[rVV10] ε-indium monoselenide in #187, +2.4% uniaxial strain along [0001]: strain energy = 1.538 meV/atom, σ (uniaxial, tension positive) = 0.603 GPa
[PBEsol] SrYAgSe3 in #63, on the lattice of SrLaAgSe3: calculated band gap Eg = 1.42 eV
[AM05] BaRuP in P4/nmm: lowest zone-center optical phonon frequency (negative if imaginary) = 72.71 1/cm
[BEEF-vdW] PdCu4In in #216: enthalpy of formation = -0.09 eV atom⁻¹
[optB86b-vdW+U] Sn6O in #162: density of states within about 0.2 eV of the Fermi energy = 0.588 states/eV per atom
[GAM] NaSrLaBr6 in #143 (remark: doubtful: it includes the strain energy of another functional's geometry): enthalpy of formation = -1.89 eV atom⁻¹
[r2SCAN] AgPt in P4/nmm, on the lattice of RuPt: mean nearest-neighbor separation = 2.712 Å, mean distance between the silver site and the 12 closest atoms = 2.735 Å
[rVV10] ZrSnSSe3 in #156, at 1.5 GPa: lowest zone-center optical phonon frequency (negative if imaginary) = 28.01 1/cm